We ran PBE0-D3(BJ)/SMD//B3LYP-D4 with no outer waters on the reaction [Zr(OH)4(H2O)2] (distorted octahedral, S = 0) → [Zr(OH)4(H2O)] (trigonal bipyramidal, S = 0) in water (mass-balanced with liquid-phase water) (remark: not checked against measurements) and found that its standard Gibbs free energy change at 25 °C is 0.7 kJ/mol.
We ran ωB97M-V/SMD//B3LYP-D4 with no outer waters on the aqueous conversion of [SnF2(H2O)] (distorted trigonal pyramidal, singlet) to [SnF2(H2O)2] (seesaw, singlet) (mass-balanced with liquid-phase water) (remark: not checked against measurements) and found that its standard Gibbs free energy change at 25 °C is 3.4 kJ/mol.
When the aqueous conversion of [ReOF5(H2O)] (pentagonal bipyramidal, singlet) to [ReOF5] (octahedral, singlet) (mass-balanced with liquid-phase water) is calculated with ωB97M-V/SMD//B3LYP-D4 with 12 explicit outer waters and a learned potential's vibrations (remark: not checked against measurements; unsure by about 10 kJ/mol; a species often fell apart among outer waters), the standard Gibbs free energy change at 25 °C is 30.0 kJ/mol.
We ran ωB97M-V/SMD//B3LYP-D4 with no outer waters on the aqueous conversion of [TeO2(OH)2]²⁻ (seesaw, singlet) to [TeO3]²⁻ (trigonal pyramidal, singlet) (mass-balanced with liquid-phase water) (remark: not checked against measurements) and found that its standard Gibbs free energy change at 25 °C is -11.5 kJ/mol.